DFT results

r2SCAN run on Ir, germanium–vacancy pair moving on the iridium sublattice finished: energy barrier for three-dimensional migration = 2.17 eV, energy at the top of the highest solute-atom jump = 0.11 eV, diffusion activation energy Q = 3.40 eV, formation energy of a vacancy = 1.58 eV, binding energy between a solute atom and a vacancy (positive if favourable) = 0.35 eV
r2SCAN run on Si (space group Fd-3m), As migration by the interstitial mechanism, diamond-cubic, charge -1 finished: energy barrier for three-dimensional migration = 0.61 eV